Calculated properties

LAK on r²SCAN geometries gives an O atom (bonded to 2 In and 1 Ga; to 3 In and 1 Ga without the defect; 1.74 Å from the defect) at interstitial H (charge -1; as a hydroxyl; nearest metals Zn at 2.4 Å, In at 2.5 Å, In at 2.5 Å, In at 2.6 Å and Ga at 2.9 Å) in low-density amorphous structure of InGaZnO4 at 5.53 grams per cubic centimetre (remark: such values missed their lab check; a learned potential made the glass; it may ionize in a larger cell; metals trap two of the electrons, and in HSE06 such forms are almost never as stable as charge +1) a ¹⁷O quadrupolar coupling constant C_Q of 2.35 MHz.
r²SCAN on r²SCAN+rVV10 geometries predicts that an O atom (in H3O3Si; bonded to O and Si) of the adsorbed product of the step O-SiH3* + O3 → O-SiH2(OOOH)* (earlier: SiH3(NiPr2) binds at O-H and loses NiPr2 as HNiPr2) on α-cristobalite SiO2(101) slab with single (Q3) silanols at a coverage of 4.9 nm⁻² (coverage 0.61 per nm²) (remark: the product may have lower forms) has a ground-state q_Bader(O) of -0.82 e, a Bader charge of O with the core hole (hole charge included) of -0.46 e and a Bader electron gain ΔN of the adsorbate in response to core ionization (overestimates the transferred charge) of 0.11.